{"formula": "amorphous In-Ga-Zn-O (In:Ga:Zn = 2:1:3)", "case": "O atom (bonded to 1 In and 3 Zn; 3.11 Å from the defect) at an O vacancy holding one H (charge +1; as H on metal; the missing O was bonded to 1 In, 1 Ga and 1 Zn; nearest metals Zn at 1.9 Å, In at 2.2 Å, In at 3.0 Å, Zn at 3.1 Å and Zn at 3.1 Å)", "xc": "LAK on r²SCAN geometries", "remark": "such values missed their lab check; a learned potential made the glass; includes a lasting rearrangement of the glass; the sign means little, as η is near 1", "¹⁷O QCC (C_Q) [MHz]": 1.73}
{"formula": "In-Zn-O in the amorphous phase (In:Zn at. ratio 5:1)", "case": "In atom (bonded to 6 O; 3.25 Å from the defect) at an O vacancy holding one H (charge +1; as H on metal; the missing O was bonded to 4 In; nearest metals In at 2.0 Å, In at 2.4 Å, In at 2.5 Å, In at 2.7 Å and Zn at 3.1 Å)", "xc": "r2SCAN meta-GGA", "remark": "such values missed their lab check, which had only other elements; a learned potential made the glass", "C_Q (e²qQ/h) of ¹¹⁵In [MHz]": -64, "EFG asymmetry parameter η": 0.76}